First-principles data

[DD-RSH-CAM] CuAu-I GaAlAs2, rhodium incorporated on the aluminum sublattice, chemically ordered alloy: minimum Rh–As interatomic distance in charge state -1 = 2.44 Å, Rh displacement from the ideal lattice site, charge state -1 = 0.02 Å, minimum Rh–As interatomic distance in charge state -2 = 2.42 Å, Rh displacement from the ideal lattice site, charge state -2 = 0.20 Å